Calculated properties

Crystal  Space group  Case  Method  Result
orthorhombic InAl₂N₃  Cmc2₁  -  HSE  theoretical bandgap energy 3.55 eV
WC-type ruthenium monoboride  -  -  derived from VASP (r2SCAN) and from the RPA on formation and cohesion (on r2SCAN's orbitals)  absolute deviation of the functional's formation energy E_f from the RPA value 0.06 eV per atom
monoclinic Y₂V₃O₉  P2₁  -  r2SCAN+U  density 4.94 g/cm3; energy relative to competing phases 108 meV atom⁻¹
monoclinic CuAlTeS  Cc  -  HSE  theoretical Eg (direct) 2.49 eV
hexagonal ZnMoN₂  P6₃mc  -  r2SCANh  magnetization M 0.00 μB/atom
Sc2C  P-3m1  compare: elements  BEEF-vdW  energy of formation ΔEf at the BEEF-vdW level -0.430 eV per atom; BEEF-vdW ensemble spread in E_form 0.159 eV per atom
hexagonal Sr₃AsP₂  P-62m  -  r2SCAN+rVV10  modulus of rigidity (G) 28 GPa; Young modulus 70 GPa
triclinic Li₄MnFe₃(BO₃)₄  P1  -  r²SCAN  largest atom-resolved magnetic moment 4.05 μ_B; volume magnetization μ0M 0.00 T; magnetic energy difference ΔE = E_other − EFM (lowest-energy other order) -5 meV per magnetic atom